## Tl₄Si₅O₁₂ [No. 15]
r2SCAN results
E_f: -2.42 eV/atom

## InIr₅Ca₂Si₂ [No. 127]
r2SCAN results
E_f: -0.67 eV/atom

## Au₃AgCa₄ [No. 25]
r2SCAN results
E_f: -0.72 eV/atom

## C₁₀H₈BCl₂N₂ [No. 2]
r²SCAN+rVV10 results
E_f: -0.18 eV/atom

## AlNi₃Ca₃ [No. 63]
r2SCAN results
E_f: -0.23 eV/atom

## Ti4PtIn [C2/m]
r2SCAN results
E_f: -0.45 eV/atom

## InMgCa₂ [No. 123]
r2SCAN results
E_f: -0.36 eV/atom

## Np₂InK₃O₉ [No. 164]
r2SCAN results
E_f: -2.62 eV/atom

## Bi₂Mg [No. 63]
r²SCAN+rVV10 results
E_f: -0.02 eV/atom

## RhTeS [No. 198]
r2SCAN results
E_f: -0.42 eV/atom

## LaAgK₂Cl₆ [No. 14]
r²SCAN+rVV10 results
E_f: -2.17 eV/atom

## YGe₂ [No. 63]
r2SCAN results
E_f: -0.66 eV/atom

## InCuEr [No. 189]
r2SCAN results
E_f: -0.51 eV/atom

## AlCu₂YSr₂O₇ [No. 46]
r²SCAN+U results
E_f: -2.66 eV/atom

## NpLiNSe [No. 166]
r2SCAN results
E_f: -1.61 eV/atom

## PtCa₅ [No. 62]
r2SCAN results
E_f: -0.43 eV/atom

## InTh₂ [No. 140]
r2SCAN results
E_f: -0.28 eV/atom

## Ga₂In₂Mg [No. 127]
r2SCAN results
E_f: 0.01 eV/atom

## Ca2Pd3As3 [Immm]
r2SCAN results
E_f: -0.92 eV/atom

## NiLaP [No. 194]
r2SCAN results
E_f: -1.28 eV/atom

## Ag5CuF8 [I-4]
r²SCAN+U results
E_f: -1.36 eV/atom

## SnLa₂ [No. 139]
r2SCAN results
E_f: -0.69 eV/atom

## MoLu₂Ba₃O₉ [No. 164]
r2SCAN results
E_f: -3.21 eV/atom

## Al₅Zn₃Sr₂ [No. 115]
r2SCAN results
E_f: -0.28 eV/atom